Simulation summary

DFT (r2SCAN) predicts that a freestanding sheet of Bi2Te3-type indium sesquitelluride (3-layer) (remark: doubtful) has a D(E) averaged from about 0.2 eV below to about 0.2 eV above E<sub>F</sub> of 0.272 states/eV per atom.

DFT (LDA) predicts that the MgMo<sub>4</sub>Ir<sub>5</sub> (101) surface [P4/mmm] (11.0-Å-thick slab) has a D(E) averaged from about 0.2 eV below to about 0.2 eV above E<sub>F</sub> of 0.805 states/eV per atom.

HISS predicts that a (100)-oriented slab of BaAgCuSb<sub>2</sub> (≈7-Å-thick layer with the outermost Cu substituted by Co, indices in the ordered crystal's lattice basis) has a D(E) averaged from about 0.2 eV below to about 0.2 eV above E<sub>F</sub> of 0.323 states/eV per atom, a spin polarization ratio near the Fermi energy of 5.01 % and a largest local magnetic moment (spin contribution) of 2.042 Bohr magnetons.

DFT-PBEsol predicts that the Ni<sub>2</sub>AuAgSn<sub>4</sub> (010) surface [C2/m] (6.1-Å-thick slab) has a D(E) averaged from about 0.2 eV below to about 0.2 eV above E<sub>F</sub> of 0.560 states/eV per atom.

DFT-PBEsol predicts that the RuIrO<sub>4</sub> (110) surface [I4<sub>1</sub>md] (4.5-Å-thick slab) has a D(E) averaged from about 0.2 eV below to about 0.2 eV above E<sub>F</sub> of 0.862 states/eV per atom.

DFT (r2SCAN) gives ScAuZnIn [F-43m] (remark: doubtful) a D(E) averaged from about 0.2 eV below to about 0.2 eV above E<sub>F</sub> of 0.324 states/eV per atom and a ⟨v<sub>F</sub>⟩ of 7.868 10⁵ m/s.

DFT-PBEsol gives Ca<sub>4</sub>Mg [I4/m] a D(E) averaged from about 0.2 eV below to about 0.2 eV above E<sub>F</sub> of 1.205 states/eV per atom.

DFT (r2SCAN) gives Ta<sub>4</sub>W<sub>3</sub> [Cm] a D(E) averaged from about 0.2 eV below to about 0.2 eV above E<sub>F</sub> of 0.747 states/eV per atom.

hybrid DFT (HSE06) predicts that Li3PrSb2 [P-3m1, trigonal] has a D(E) averaged from about 0.2 eV below to about 0.2 eV above E<sub>F</sub> of 0.602 states/eV per atom, a spin polarization ratio near the Fermi energy of 85.97 % and a largest local magnetic moment (spin contribution) of 2.232 Bohr magnetons.

r2SCAN+rVV10 gives the Ru<sub>2</sub>Al<sub>3</sub> (110) surface [I4/mmm] (6.5-Å-thick slab) a D(E) averaged from about 0.2 eV below to about 0.2 eV above E<sub>F</sub> of 0.490 states/eV per atom.

vdW-DF-cx predicts that the (11-20) surface of SrLaIr2Ga2 [P-3m1] (8.6 Å film) has a D(E) averaged from about 0.2 eV below to about 0.2 eV above E<sub>F</sub> of 0.578 states/eV per atom.

hybrid DFT (HSE06) gives the Hf<sub>2</sub>ZrNbN<sub>4</sub> (11-20) surface [R-3m] (6.3-Å-thick slab) a D(E) averaged from about 0.2 eV below to about 0.2 eV above E<sub>F</sub> of 0.362 states/eV per atom.

optPBE-vdW gives the Ni<sub>6</sub>Cu<sub>3</sub>Sn<sub>2</sub>Sb (10-10) surface [P-3m1] (3.6-Å-thick slab) a D(E) averaged from about 0.2 eV below to about 0.2 eV above E<sub>F</sub> of 0.641 states/eV per atom.

DFT-PBEsol predicts that the NbPtCu (11-20) surface [P-6m2] (4.3-Å-thick slab) has a D(E) averaged from about 0.2 eV below to about 0.2 eV above E<sub>F</sub> of 1.032 states/eV per atom.

DFT-PBEsol gives the ScPtGa (010) surface [Pnma] (4.3-Å-thick slab) a D(E) averaged from about 0.2 eV below to about 0.2 eV above E<sub>F</sub> of 0.744 states/eV per atom.

MS0 predicts that the Pd<sub>3</sub>Au<sub>4</sub> (010) surface [Immm] (5.9-Å-thick slab) has a D(E) averaged from about 0.2 eV below to about 0.2 eV above E<sub>F</sub> of 0.751 states/eV per atom.

DFT (LDA) predicts that the YZn<sub>2</sub>Ga<sub>2</sub> (100) surface [I4/mmm] (10.1-Å-thick slab) (remark: doubtful) has a D(E) averaged from about 0.2 eV below to about 0.2 eV above E<sub>F</sub> of 0.538 states/eV per atom.

DFT-PBEsol predicts that the (110) surface of CsCl-type LaAg [Pm-3m] (15.9 Å film) has a D(E) averaged from about 0.2 eV below to about 0.2 eV above E<sub>F</sub> of 1.151 states/eV per atom.

DFT-PBEsol predicts that a (010) film of AgAuCuSn (about 9 Å thick (on the ordered crystal's own axes), with In for the outermost Ag) has a D(E) averaged from about 0.2 eV below to about 0.2 eV above E<sub>F</sub> of 0.371 states/eV per atom.

DFT (LDA) gives the (10-11) surface of Ti4In3 [P63/m] (7.8 Å film) a D(E) averaged from about 0.2 eV below to about 0.2 eV above E<sub>F</sub> of 1.272 states/eV per atom.

DFT-PBEsol gives the (11-20) surface of RuB [P-6m2] (8.5 Å film) a D(E) averaged from about 0.2 eV below to about 0.2 eV above E<sub>F</sub> of 0.475 states/eV per atom.

rev-vdW-DF2 predicts that the Zr<sub>2</sub>ZnSi (010) surface [Amm2] (5.7-Å-thick slab) has a D(E) averaged from about 0.2 eV below to about 0.2 eV above E<sub>F</sub> of 1.082 states/eV per atom.

hybrid DFT (HSE06) predicts that the HfZr<sub>2</sub>MoC<sub>4</sub> (010) surface [C2/m] (6.4-Å-thick slab) has a D(E) averaged from about 0.2 eV below to about 0.2 eV above E<sub>F</sub> of 0.245 states/eV per atom.

hybrid DFT (HSE06) predicts that Ti<sub>6</sub>NO<sub>2</sub> [P-31m] has a D(E) averaged from about 0.2 eV below to about 0.2 eV above E<sub>F</sub> of 0.471 states/eV per atom.

DFT (r2SCAN) gives the RuGeSi (001) surface [P4/nmm] (21.5-Å-thick slab) a D(E) averaged from about 0.2 eV below to about 0.2 eV above E<sub>F</sub> of 0.325 states/eV per atom.

N12 predicts that Ru<sub>3</sub>B [Cmcm] has a D(E) averaged from about 0.2 eV below to about 0.2 eV above E<sub>F</sub> of 0.833 states/eV per atom.

hybrid DFT (HSE06) predicts that the (100) surface of SrPtAuAl5 [Imm2] (6.2 Å film) (remark: doubtful) has a D(E) averaged from about 0.2 eV below to about 0.2 eV above E<sub>F</sub> of 0.311 states/eV per atom.

DFT-PBEsol gives a (110)-oriented slab of Ti<sub>3</sub>Te<sub>4</sub> (thickness of about 7 Å, with substitution of the outermost Te by Se) a D(E) averaged from about 0.2 eV below to about 0.2 eV above E<sub>F</sub> of 0.908 states/eV per atom, a spin polarization ratio near the Fermi energy of 8.49 % and a largest local magnetic moment (spin contribution) of 0.273 Bohr magnetons.

DFT (LDA) gives the V<sub>5</sub>WRu<sub>4</sub> (110) surface [P4/mmm] (8.5-Å-thick slab) a D(E) averaged from about 0.2 eV below to about 0.2 eV above E<sub>F</sub> of 1.025 states/eV per atom.

DFT-PBEsol gives the orthorhombic EuCrO<sub>3</sub> (100) surface (8.1-Å-thick slab) (remark: not the ground state) a D(E) averaged from about 0.2 eV below to about 0.2 eV above E<sub>F</sub> of 1.195 states/eV per atom, a spin polarization ratio near the Fermi energy of 100 % and a largest local magnetic moment (spin contribution) of 6.377 Bohr magnetons.

vdW-DF3-opt2 gives Sc<sub>4</sub>BBrCl<sub>4</sub> [C2/m] a D(E) averaged from about 0.2 eV below to about 0.2 eV above E<sub>F</sub> of 0.451 states/eV per atom.

hybrid DFT (HSE06) gives Ta<sub>4</sub>C<sub>2</sub>SbAs [P-6m2] a D(E) averaged from about 0.2 eV below to about 0.2 eV above E<sub>F</sub> of 0.368 states/eV per atom.